crystal	space group	method	remark	result
Dy2Ti2O7	P21	HSE06	4f levels left out	calculated smallest valence-to-conduction band separation at the same k-point 4.72 eV
CdZnAs4	Pc	HSE06	-	calculated smallest valence-to-conduction band separation at the same k-point 1.62 eV
AgMgHgAlO<sub>4</sub>	P2/m	HSE06	-	calculated smallest valence-to-conduction band separation at the same k-point 2.64 eV; bandgap calculated with spin–orbit coupling (SOC) 2.19 eV
Cs2SnGeTe4	P21/c	HSE06	-	calculated smallest valence-to-conduction band separation at the same k-point 1.81 eV
BeAu<sub>2</sub>SiS<sub>4</sub>	I222	r2SCAN	-	calculated smallest valence-to-conduction band separation at the same k-point 1.14 eV
CsLiSiTe<sub>3</sub>	C222<sub>1</sub>	r2SCAN+rVV10	-	calculated smallest valence-to-conduction band separation at the same k-point 2.03 eV
Ga<sub>4</sub>Si<sub>2</sub>As<sub>2</sub>TeSe<sub>3</sub>	P3m1	HSE06	-	calculated smallest valence-to-conduction band separation at the same k-point 1.49 eV
HfTi<sub>2</sub>O<sub>6</sub>	Pbcn	HSE06	-	calculated smallest valence-to-conduction band separation at the same k-point 4.50 eV; bandgap calculated with spin–orbit coupling (SOC) 4.50 eV; crystallographic density D<sub>x</sub> 6.30 g cm⁻³; decomposition energy ΔE<sub>d</sub> (compound minus competing phases) 39 meV atom⁻¹